HSE06 hybrid DFT run on O vacancy with added S near the Al2O3/GaN(0001) interface, 0.8 Å into the amorphous Al2O3 from interface 1, the Ga face, (0001), of GaN against Al2O3 (remark: one site in one model) finished: net spin moment (charge state +1) = 1 μB, length of the S atom's shortest bond, to Ga (charge state +1) = 2.234 Å, intrinsic atomic orbital (IAO) charge of the S atom (charge state +1) = -0.04 e, largest Hirshfeld spin of one atom, on S (charge state +1) = 0.57 μB
r2SCAN on HSE06 geometries run on monoclinic zirconium oxide, N(O)-Hf(Zr) pair, charge 0, spin 1/2, on the O site with 3 Zr at a mean 2.09 Å, about C1 symmetry, nucleus: N with 1 Hf at 2.11 Å and 2 Zr at 2.12 to 2.20 Å, part of the defect and with the most spin (remark: this charge is never the stable one; in a test radical the isotropic part was over 25% off the all-electron value) finished: isotropic ¹⁴N hyperfine coupling a = 39.8 MHz, axial ¹⁴N hyperfine coupling b (A∥ = a + 2b) = 35.9 MHz